First-principles data

r2SCAN run on Sc3RhIn2 (Cmmm) finished: colour CIELAB (L*) = 74, colour CIELAB (a*) = 2, colour CIELAB (b*) = 0.00, colour CIELAB (C*) = 2
r2SCAN run on Zr2Se2S (C2/m) finished: colour CIELAB (L*) = 55, colour CIELAB (a*) = 9, colour CIELAB (b*) = 0.00, colour CIELAB (C*) = 9
r2SCAN run on tetragonal W3RuIr2 (P4/mmm, tetragonal) finished: colour CIELAB (L*) = 80, colour CIELAB (a*) = -1, colour CIELAB (b*) = -3, colour CIELAB (C*) = 4
r2SCAN run on orthorhombic Nb5Mo (Cmmm, orthorhombic) finished: colour CIELAB (L*) = 81, colour CIELAB (a*) = 1, colour CIELAB (b*) = -1, colour CIELAB (C*) = 1
r2SCAN run on cubic Zr4C3N (Pm-3m, cubic) finished: colour CIELAB (L*) = 65, colour CIELAB (a*) = 1, colour CIELAB (b*) = -2, colour CIELAB (C*) = 2
r2SCAN run on SrZrPt (P4/nmm) finished: colour CIELAB (L*) = 74, colour CIELAB (a*) = 4, colour CIELAB (b*) = 20, colour CIELAB (C*) = 21
r2SCAN run on orthorhombic La3CO2 (Immm, orthorhombic) finished: colour CIELAB (L*) = 54, colour CIELAB (a*) = 1, colour CIELAB (b*) = 9, colour CIELAB (C*) = 9
r2SCAN run on tetragonal Sr2Pt4CuSn3 (P-4m2, tetragonal) finished: colour CIELAB (L*) = 77, colour CIELAB (a*) = -1, colour CIELAB (b*) = 4, colour CIELAB (C*) = 5
r2SCAN run on hexagonal Sc3NiAu2Zn3 (P-62m, hexagonal) finished: colour CIELAB (L*) = 81, colour CIELAB (a*) = 0.00, colour CIELAB (b*) = 5, colour CIELAB (C*) = 5
r2SCAN run on BaPdInSi2 (I4mm) finished: colour CIELAB (L*) = 76, colour CIELAB (a*) = 0.00, colour CIELAB (b*) = 4, colour CIELAB (C*) = 4
r2SCAN run on monoclinic Pd5PtCu6 (C2/m, monoclinic) finished: colour CIELAB (L*) = 84, colour CIELAB (a*) = 0.00, colour CIELAB (b*) = 5, colour CIELAB (C*) = 5
r2SCAN run on cubic CuZnSb (F-43m, cubic) finished: colour CIELAB (L*) = 82, colour CIELAB (a*) = -6, colour CIELAB (b*) = -10, colour CIELAB (C*) = 12